{"compound": "BiCdCl", "space_group": "Cm, No. 8", "method": "r2SCAN shifted to the HSE06 gap + spin-orbit coupling", "theoretical absorption onset energy minus bandgap [eV]": 0.14, "direct absorption onset at α = 10 μm⁻¹ [eV]": 1.16, "direct-transition absorption coefficient α(589 nm) [per μm]": 22, "photovoltaic efficiency limit of a 0.5 μm film from direct optical transitions [%]": 9.6}
{"compound": "Ag3BiSe3", "space_group": "R-3, No. 148", "method": "r2SCAN shifted to the HSE06 gap + spin-orbit coupling", "theoretical absorption onset energy minus bandgap [eV]": 0.10, "direct absorption onset at α = 10 μm⁻¹ [eV]": 1.35, "direct-transition absorption coefficient α(589 nm) [per μm]": 53, "photovoltaic efficiency limit of a 0.5 μm film from direct optical transitions [%]": 29.5}
{"compound": "Ba3CaRu2O9", "space_group": "P-3m1", "method": "r2SCAN shifted to the HSE06 gap", "theoretical absorption onset energy minus bandgap [eV]": 0.34, "direct absorption onset at α = 10 μm⁻¹ [eV]": 3.01, "direct-transition absorption coefficient α(589 nm) [per μm]": 0.00, "photovoltaic efficiency limit of a 0.5 μm film from direct optical transitions [%]": 5.9}
{"compound": "Sr4GeTeBr2", "space_group": "P2/m", "method": "r2SCAN+rVV10 shifted to the HSE06 gap", "theoretical absorption onset energy minus bandgap [eV]": 0.04, "direct absorption onset at α = 10 μm⁻¹ [eV]": 1.61, "direct-transition absorption coefficient α(589 nm) [per μm]": 19, "photovoltaic efficiency limit of a 0.5 μm film from direct optical transitions [%]": 15.3}
{"compound": "Li3PaI2Cl6", "space_group": "C2/m, No. 12", "method": "r2SCAN+rVV10 shifted to the HSE06 gap", "theoretical absorption onset energy minus bandgap [eV]": 0.03, "direct absorption onset at α = 10 μm⁻¹ [eV]": 2.54, "direct-transition absorption coefficient α(589 nm) [per μm]": 0.00, "photovoltaic efficiency limit of a 0.5 μm film from direct optical transitions [%]": 17.6}
{"compound": "AmCl4", "space_group": "P-1, No. 2", "method": "r2SCAN+rVV10 shifted to the HSE06 gap", "theoretical absorption onset energy minus bandgap [eV]": 0.08, "direct absorption onset at α = 10 μm⁻¹ [eV]": 2.93, "direct-transition absorption coefficient α(589 nm) [per μm]": 0.00, "photovoltaic efficiency limit of a 0.5 μm film from direct optical transitions [%]": 7.2}
{"compound": "FeSbO2At", "space_group": "P2_1/m, No. 11", "method": "r2SCAN+rVV10 shifted to the HSE06 gap", "theoretical absorption onset energy minus bandgap [eV]": 0.16, "direct absorption onset at α = 10 μm⁻¹ [eV]": 1.85, "photovoltaic efficiency limit of a 0.5 μm film from direct optical transitions [%]": 23.2}
{"compound": "SrAg2FeF8", "space_group": "P2/m, No. 10", "method": "r2SCAN+U shifted to the HSE06 gap", "theoretical absorption onset energy minus bandgap [eV]": 0.00, "direct absorption onset at α = 10 μm⁻¹ [eV]": 0.88, "direct-transition absorption coefficient α(589 nm) [per μm]": 1.2}
{"compound": "Ba2OTe", "space_group": "P4/nmm", "method": "r2SCAN+rVV10 shifted to the HSE06 gap", "theoretical absorption onset energy minus bandgap [eV]": 0.23, "direct absorption onset at α = 10 μm⁻¹ [eV]": 3.61, "direct-transition absorption coefficient α(589 nm) [per μm]": 0.00, "photovoltaic efficiency limit of a 0.5 μm film from direct optical transitions [%]": 6.0}
{"compound": "Tl2OsCl6 (thallium hexachloroosmate)", "space_group": "I4/mmm, No. 139", "method": "r2SCAN+rVV10 shifted to the HSE06 gap", "theoretical absorption onset energy minus bandgap [eV]": 0.18, "direct absorption onset at α = 10 μm⁻¹ [eV]": 2.63, "direct-transition absorption coefficient α(589 nm) [per μm]": 1.8, "photovoltaic efficiency limit of a 0.5 μm film from direct optical transitions [%]": 14.4}
{"compound": "C19H12BrN3O2", "space_group": "P-1, No. 2", "method": "r2SCAN+rVV10 shifted to the HSE06 gap", "theoretical absorption onset energy minus bandgap [eV]": 0.43, "direct absorption onset at α = 10 μm⁻¹ [eV]": 2.83, "direct-transition absorption coefficient α(589 nm) [per μm]": 0.00, "photovoltaic efficiency limit of a 0.5 μm film from direct optical transitions [%]": 9.1}
{"compound": "AlVW2O8", "space_group": "P2/c, No. 13", "method": "r2SCAN+U shifted to the HSE06 gap", "theoretical absorption onset energy minus bandgap [eV]": 0.14, "direct absorption onset at α = 10 μm⁻¹ [eV]": 2.07, "direct-transition absorption coefficient α(589 nm) [per μm]": 12, "photovoltaic efficiency limit of a 0.5 μm film from direct optical transitions [%]": 27.8}
{"compound": "Rb2AgInBr6", "space_group": "P2_1/c, No. 14", "method": "r2SCAN+rVV10 shifted to the HSE06 gap", "theoretical absorption onset energy minus bandgap [eV]": 0.57, "direct absorption onset at α = 10 μm⁻¹ [eV]": 3.21, "direct-transition absorption coefficient α(589 nm) [per μm]": 0.12, "photovoltaic efficiency limit of a 0.5 μm film from direct optical transitions [%]": 11.4}
{"compound": "BiSbSe3", "space_group": "Pnma, No. 62", "method": "r2SCAN shifted to the HSE06 gap + spin-orbit coupling", "theoretical absorption onset energy minus bandgap [eV]": 0.11, "direct absorption onset at α = 10 μm⁻¹ [eV]": 1.42, "direct-transition absorption coefficient α(589 nm) [per μm]": 36, "photovoltaic efficiency limit of a 0.5 μm film from direct optical transitions [%]": 27.8}